Calculated properties

Within HSE06 hybrid DFT, V2FeS4 (No. 12) is found to have a calculated band gap E_g of 0.0 eV.